[PBEsol] Ta2W2Re (space group I4/mmm, tetragonal): bulk modulus = 292 GPa
[HSE06] PbHg3CdZn4Sn3O16 (space group P1, triclinic): minimum vertical separation between the two lowest conduction bands near the CBM (HSE06, up to 5 eV) = 2.72 eV
[r2SCAN+rVV10] Fm-3m Ir(111) on Imm2 SrSi6N8(010) (remark: this method failed a lab check: work of separation): work of interfacial separation = 3.18 J m⁻²
[r2SCAN+rVV10] hexagonal C(0001)/K3Sb(0001): minimum interfacial distance = 2.95 Å, dipole-induced potential shift at the interface = 1.69 eV
[r2SCAN+rVV10 with HSE06 band edges] P63/mmc V2GaC(0001) on Pna21 ZnSiN2(010), fit 2 (remark: this method failed a lab check: a barrier's change between two metals on one substrate): electron barrier height = 1.90 eV, hole barrier height = 2.98 eV
[r2SCAN+rVV10] Mo2C(101)/RuAl(110) interface: work of separation (WoS) = 4.23 J m⁻², work of adhesion Wad (at most 2γ_metal) = 4.23 J m⁻², θc = 55.6 °, interfacial distance = 1.71 Å
[r2SCAN+rVV10] PbS(110)/Y2O3(110): work of interfacial separation = 0.794 J m⁻², minimum interfacial distance = 2.27 Å, dipole-induced potential shift at the interface = 0.981 eV
[r2SCAN+rVV10] PtTeS/ZrS2 van der Waals heterostructure: interfacial binding energy (Eb) = 14.3 meV Å⁻², interlayer distance = 3.26 Å, interface dipole (ID) = 0.0348 eV
[r2SCAN+rVV10] ThCl4(001)/SiSe2(010): work of interfacial separation = 0.233 J m⁻², minimum interfacial distance = 3.41 Å, dipole-induced potential shift at the interface = 0.981 eV
[r2SCAN+rVV10] ZnO(11-20)/ferroelectric orthorhombic ZrO2(210): work of interfacial separation = 1.50 J m⁻², minimum interfacial distance = 1.96 Å, dipole-induced potential shift at the interface = 0.279 eV
[r2SCAN+rVV10] ScPt3(100)/MgO(100) (remark: this method failed a lab check: work of separation): work of interfacial separation = 0.999 J m⁻²
[r2SCAN+rVV10] hexagonal Si3N4(11-20)/TiO2(110) [P42/mnm]: work of interfacial separation = 2.17 J m⁻², minimum interfacial distance = 1.65 Å, dipole-induced potential shift at the interface = 1.51 eV